Calculated properties

When cubic NiAl in P213 is calculated with PW91, the density of electronic states g(E) within roughly 0.2 eV on either side of the Fermi level is 0.313 states/eV per atom.

When the (11-20) surface of VGe2Sb in R3m (5.5 Å film) is calculated with GGA-PBEsol, the density of electronic states g(E) within roughly 0.2 eV on either side of the Fermi level is 0.522 states/eV per atom.

When the (111) surface of Te in Pm-3m (10.9 Å film) is calculated with r²SCAN (remark: doubtful), the density of electronic states g(E) within roughly 0.2 eV on either side of the Fermi level is 0.113 states/eV per atom.

We ran r²SCAN on cubic LiMg2Pt in Fm-3m and found that its density of electronic states g(E) within roughly 0.2 eV on either side of the Fermi level is 0.348 states/eV per atom and its avg. Fermi velocity v_F is 8.587 10⁵ m/s.

We ran GGA-PBEsol on the hexagonal FeCo2 (11-20) surface in P-6m2 (7.3 Å film) (remark: doubtful: the cells may differ in a second way, such as a distortion that only some of them made, so their differences needn't come from the stated change) and found that its density of electronic states g(E) within roughly 0.2 eV on either side of the Fermi level is 0.921 states/eV per atom and its spin polarization ratio near the Fermi energy is -63.08 %.

We ran GGA-PBEsol on the lacunar spinel GaTa4Se8 (001) surface (5.2 Å film) and found that its density of electronic states g(E) within roughly 0.2 eV on either side of the Fermi level is 0.648 states/eV per atom.

When the tetragonal AgAl (001) surface in I41/amd (6.3 Å film) is calculated with r²SCAN (remark: doubtful), the density of electronic states g(E) within roughly 0.2 eV on either side of the Fermi level is 0.385 states/eV per atom.

We ran GGA-PBE on cubic Ni2AuSn in Fm-3m and found that its density of electronic states g(E) within roughly 0.2 eV on either side of the Fermi level is 0.555 states/eV per atom, its avg. Fermi velocity v_F is 6.386 10⁵ m/s, its VRH shear modulus G is 26.60 GPa, its VRH-averaged elastic modulus E is 75.27 GPa, its elastic tensor component C11 is 155.5 GPa and its elastic tensor component C12 is 143.7 GPa.

When the orthorhombic WNbO4 (010) surface in Cmmm (10.6 Å film) is calculated with GGA-PBEsol, the density of electronic states g(E) within roughly 0.2 eV on either side of the Fermi level is 0.451 states/eV per atom.

When the orthorhombic Ni2CuSn (100) surface in Ama2 (8.5 Å film) is calculated with GGA-PBEsol, the density of electronic states g(E) within roughly 0.2 eV on either side of the Fermi level is 0.671 states/eV per atom.

When rhombohedral CoNiGe2Si2 in R3m is calculated with r²SCAN, the density of electronic states g(E) within roughly 0.2 eV on either side of the Fermi level is 0.181 states/eV per atom.

We ran GGA-PBE on a film, in (10-10) orientation, of La (about 10 Å thick) and found that its density of electronic states g(E) within roughly 0.2 eV on either side of the Fermi level is 1.887 states/eV per atom.

We ran DFT-LDA on trigonal In2GaTe4 in P3m1 and found that its density of electronic states g(E) within roughly 0.2 eV on either side of the Fermi level is 0.447 states/eV per atom.

When a film, in (001) orientation, of Au (about 10 Å thick, with Cu for the outermost Au) is calculated with DFT-LDA, the density of electronic states g(E) within roughly 0.2 eV on either side of the Fermi level is 0.302 states/eV per atom.

We ran r²SCAN on the trigonal NbMoN2 (11-20) surface in P3m1 (7.3 Å film) and found that its density of electronic states g(E) within roughly 0.2 eV on either side of the Fermi level is 0.573 states/eV per atom.

We ran GGA-PBE on the hexagonal VB2 (11-20) surface (9.0 Å film) and found that its density of electronic states g(E) within roughly 0.2 eV on either side of the Fermi level is 0.446 states/eV per atom.

We ran GGA-PBE on monoclinic ordered TiSi0.5Ge0.5 in C2/m and found that its density of electronic states g(E) within roughly 0.2 eV on either side of the Fermi level is 0.532 states/eV per atom and its avg. Fermi velocity v_F is 3.401 10⁵ m/s.

When CuAu in C2/m is calculated with GGA-PBE, the density of electronic states g(E) within roughly 0.2 eV on either side of the Fermi level is 0.306 states/eV per atom.

We ran GGA-PBE on a film, in (11-20) orientation, of Ag (about 7 Å thick, with Au for the outermost Ag) (remark: doubtful: the k-mesh, or the interpolation on it, may be too coarse) and found that its density of electronic states g(E) within roughly 0.2 eV on either side of the Fermi level is 0.253 states/eV per atom.

We ran r²SCAN on tetragonal BaCo2As2 in I4/mmm and found that its density of electronic states g(E) within roughly 0.2 eV on either side of the Fermi level is 0.733 states/eV per atom, its spin polarization ratio near the Fermi energy is 33.01 % and its largest local spin magnetic moment μ_spin is 0.447 Bohr magnetons.

We ran GGA-PBE on a film, in (100) orientation, of PdNiGe2 (about 9 Å thick (on the ordered crystal's own axes), with Co for the outermost Ni) and found that its density of electronic states g(E) within roughly 0.2 eV on either side of the Fermi level is 0.618 states/eV per atom.

We ran PBE+D3(BJ) on a 2D form of CdI2-type PtSe2 (3 layers) (remark: doubtful) and found that its density of electronic states g(E) within roughly 0.2 eV on either side of the Fermi level is 0.161 states/eV per atom.

When monoclinic HfTiGeSi3 in C2 is calculated with GGA-PBE, the density of electronic states g(E) within roughly 0.2 eV on either side of the Fermi level is 0.346 states/eV per atom.

We ran GGA-PBEsol on the marcasite FeTe2 (010) surface (6.2 Å film) (remark: doubtful) and found that its density of electronic states g(E) within roughly 0.2 eV on either side of the Fermi level is 0.887 states/eV per atom.